At the r2SCAN+rVV10//rev-vdW-DF2 level, Ta(CH2)(CH3)2Cl2(ads) → Ta(CH3)2Cl2(ads) + CH2(ads) on TaSi2(10-12) with Si termination (remark: the same calculation in rev-vdW-DF2 missed its lab check; the barrier may be far too high, as the path may not begin at the reactant's lowest pose) shows an activation energy (E_a) relative to the adsorbed reactant state of 1.13 eV.